{"compound": "YIrO5", "space_group": "C2/c", "system": "F_O center (site 1 of 3), 1 in 20", "method": "DFT (r2SCAN)", "substitution energy E_sub [eV]": -1.80}
{"compound": "In2Al5P3As4", "space_group": "R3m", "system": "Si substituting for P (next to 4 Al), 1 in 9", "method": "DFT-PBEsol", "remark": "doubtful: it relaxed to a cell whose proportions differ from the given one's by over 8%", "substitution energy E_sub [eV]": 2.28}
{"compound": "SnSi2As4", "space_group": "P-42m", "system": "Bi substituting for Sn, 1 in 4", "method": "hybrid DFT (HSE06)", "remark": "doubtful: it includes the strain energy of another functional's geometry", "substitution energy E_sub [eV]": 1.05}
{"compound": "Zr3O", "space_group": "P6322", "system": "Co substituting for Zr, 1 in 18", "method": "DFT (r2SCAN)", "substitution energy E_sub [eV]": 1.78}
{"compound": "ZrSiC2", "space_group": "P3m1", "system": "Nb_Zr center, 1 in 9", "method": "hybrid DFT (HSE06)", "remark": "doubtful: it includes the strain energy of another functional's geometry", "substitution energy E_sub [eV]": 0.86}
{"compound": "Ca2La2Ir", "space_group": "P2/m", "system": "Ag_Ir center, 1 in 6", "method": "DFT (r2SCAN)", "substitution energy E_sub [eV]": 2.04}
{"compound": "BeCN2", "space_group": "I-4m2", "system": "Ge substituting for C, 1 in 9", "method": "PET-OMAD-S (machine-learned potential)", "substitution energy E_sub [eV]": 3.53}
{"compound": "Ni2AuCuSn4", "space_group": "P-3m1", "system": "Cd substituting for Sn (next to 3 Cu and 3 Ni), 1 in 16", "method": "DFT (r2SCAN)", "substitution energy E_sub [eV]": 0.52}
{"compound": "D022 titanium trialuminide", "space_group": "I4/mmm", "system": "Ru_Al center (site 2 of 2), 1 in 27", "method": "DFT (r2SCAN)", "substitution energy E_sub [eV]": 0.32}
{"compound": "Sc2GeTe", "space_group": "R3m", "system": "Sb_Te center, 1 in 7", "method": "vdW-DF3-opt1", "remark": "doubtful: it includes the strain energy of another functional's geometry", "substitution energy E_sub [eV]": 1.04}
{"compound": "Sr2TiTaO6", "space_group": "Fm-3m", "system": "Sc_Sr center, 1 in 8", "method": "r2SCAN+SOC", "remark": "doubtful: the cell's symmetry or starting geometry may have kept it from a lower structure", "substitution energy E_sub [eV]": 3.24}
{"compound": "D03 Fe3Ga", "system": "Mo_Ga center, 1 in 8", "method": "DFT-PBEsol", "substitution energy E_sub [eV]": 0.56}
{"compound": "NbWSi3C5", "space_group": "P3m1", "system": "Ta_Nb center, 1 in 4", "method": "DFT-PBEsol", "substitution energy E_sub [eV]": -0.08}
{"compound": "YRu2Ga2C", "space_group": "P4/mmm", "system": "Ag substituting for Ru, 1 in 8", "method": "DFT (LDA)", "remark": "doubtful: it includes the strain energy of another functional's geometry", "substitution energy E_sub [eV]": 2.53}
{"compound": "HfAsP", "space_group": "P4/nmm", "system": "Zr_Hf center, 1 in 8", "method": "SevenNet-l3i5 (machine-learned potential)", "substitution energy E_sub [eV]": -0.17}
{"compound": "4H-silicon carbide", "system": "Cl_C center (site 1 of 2), 1 in 16", "method": "DFT-PBEsol", "substitution energy E_sub [eV]": 4.17}
{"compound": "K2LiSb", "space_group": "Cmcm", "system": "Co_Li center, 1 in 8", "method": "DFT (LDA)", "remark": "doubtful: it includes the strain energy of another functional's geometry", "substitution energy E_sub [eV]": 2.73}
{"compound": "α-bismuth telluride", "system": "Si_Te center (6-fold site), 1 in 21", "method": "rVV10", "substitution energy E_sub [eV]": 2.66}
{"compound": "ZrCuGe", "space_group": "P4/nmm", "system": "Ni_Cu center, 1 in 8", "method": "r2SCAN+rVV10", "substitution energy E_sub [eV]": -0.37}
{"compound": "Cd2SSe", "space_group": "P-4m2", "system": "P substituting for Se, 1 in 8", "method": "PET-OMat-S (machine-learned potential)", "substitution energy E_sub [eV]": 1.76}
{"compound": "Ba4Ta2O9", "space_group": "P63/m", "system": "Rb_Ba center (site 3 of 3), 1 in 8", "method": "SOGGA11", "remark": "doubtful: it includes the strain energy of another functional's geometry", "substitution energy E_sub [eV]": 4.18}
{"compound": "In4Al3As2Sb5", "space_group": "Cm", "system": "Cd substituting for Al (next to 4 Sb), 1 in 9", "method": "r2SCAN+SOC", "remark": "doubtful: it includes the strain energy of another functional's geometry", "substitution energy E_sub [eV]": 0.70}
{"compound": "CuSbS", "space_group": "Pnma", "system": "Nb substituting for Sb, 1 in 8", "method": "hybrid DFT (HSE06)", "remark": "doubtful: it includes the strain energy of another functional's geometry", "substitution energy E_sub [eV]": 1.30}
{"compound": "CsCl-type PdIn", "system": "Sb_In center, 1 in 16", "method": "SG4", "remark": "doubtful", "substitution energy E_sub [eV]": 0.55}